Calculated properties

Task: estimate the r²SCAN+rVV10 result for monoclinic Ga₂TiS₅ [Pm].
Answer: calculated band gap 0.00 eV

Task: estimate the HSE result for orthorhombic VSI [Pnma].
Answer: calculated band gap 1.15 eV

Task: estimate the HSE result for tetragonal AlPO₄ [P4/m].
Answer: calculated band gap 6.23 eV
In the lab, AlPO4 (phase not stated) shows an optical gap of 8.1 eV.

Q: What does r²SCAN give for tetragonal ZnPd₂SiO₅ [I-42d]?
A: The calculated band gap is 0.30 eV.